DFT results

Formula & Space group & Case & Functional & Remark & Result \\
\hline
barium metaniobate & Pbam, #55 & self-trapped hole & r2SCAN & - & self-trapping energy 0.45 eV; energy level above the valence band maximum 1.60 eV; lattice deformation energy 1.15 eV; barrier height for site-to-site hopping 0.14 eV \\
Ir1 P1 Te1 & Pbca, #61 & self-trapped electron & r2SCAN & no self-trapped carrier was found & self-trapping energy 0.00 eV \\
Al1 In1 Te3 & Cc, #9 & self-trapped hole & r2SCAN+rVV10 & no self-trapped carrier was found & self-trapping energy 0.00 eV \\
magnesium monosulfide & R3m, #160 & self-trapped electron & r2SCAN & no self-trapped carrier was found & self-trapping energy 0.00 eV \\
As1 In1 Li4 O6 & C2, #5 & self-trapped hole & r2SCAN & - & self-trapping energy 0.71 eV; energy level above the valence band maximum 2.21 eV; lattice deformation energy 1.50 eV \\
In2 S1 Se2 & I41md, #109 & self-trapped hole & r2SCAN+rVV10 & - & self-trapping energy 0.06 eV; energy level above the valence band maximum 0.73 eV; lattice deformation energy 0.67 eV \\
Sr4Ta2O9 & P63/m & self-trapped hole & r2SCAN & - & self-trapping energy 0.87 eV; energy level above the valence band maximum 2.46 eV; lattice deformation energy 1.59 eV \\
Cd1 Se2 Zn1 & I-42d, #122 & self-trapped electron & r2SCAN+rVV10 & no self-trapped carrier was found & self-trapping energy 0.00 eV \\
As1 Ir1 Sb1 & P21/c, #14 & self-trapped hole & r2SCAN & no self-trapped carrier was found & self-trapping energy 0.00 eV \\
Ga2TeSe2 & I41md & self-trapped electron & r2SCAN+rVV10 & no self-trapped carrier was found & self-trapping energy 0.00 eV \\
double perovskite La2ZnPtO6 & - & self-trapped electron & r2SCAN & - & self-trapping energy 0.44 eV; energy level below the conduction band minimum 1.38 eV; lattice deformation energy 0.94 eV; barrier height for site-to-site hopping 0.25 eV \\
Cu1 O1 Se1 Y1 & P4/nmm, #129 & self-trapped electron & r2SCAN & no self-trapped carrier was found & self-trapping energy 0.00 eV \\